First-principles data

We ran SevenNet-l3i5 (machine-learned potential) on Au₄Pd₃ (I4/mmm) (remark: without LO-TO splitting) and found that its highest-frequency Γ mode without LO–TO splitting is 154 cm⁻¹.
We ran B1WC on Cs4Na4PoTe3 (I4mm) (remark: doubtful: it includes the strain energy of another functional's geometry) and found that its mixing enthalpy with respect to P4/nmm CsNaPo and P4/nmm CsNaTe is 0.996 meV per atom.